Calculated properties

At the AM05 level, SrAl2Te2Se2 (space group Pnc2) shows a conduction-band effective mass of 0.39 m0.